DFT results

[r²SCAN] monoclinic Cd1 O2 S2 Sr2 Zn1 (Cm): mean electron mass = 0.29 electron masses
[PBEsol] tetragonal hafnium platinum thallium antimonide Hf2Pt2TlSb (I-42d): volume = 21 Å³ per atom
[PBEsol] trigonal Al4 As1 P2 Sb1 (P3m1): transverse speed of sound in a polycrystal = 3.350 km/s, elastic Debye temperature = 390.6 K
[r²SCAN] tetragonal Ta-Rh compound Ta5Rh (P4/mmm): volume = 17 Å³ per atom
[optPBE-vdW] rhombohedral lanthanum carbide La5C (R-3m): density of states within about 0.2 eV of the Fermi level = 1.219 states/eV per atom
[PBEsol] ε-Au3In, under biaxial strain of -0.75% in the (001) plane: lowest optical phonon at the zone centre (negative if imaginary) = 41.74 cm⁻¹
[revPBE0] MgHg3Te4 (Amm2): theoretical smallest direct gap = 1.142 eV
[LDA] rhombohedral Sb4 Se3 (R-3m), 3 GPa (remark: without LO-TO splitting): top optical phonon = 195 cm⁻¹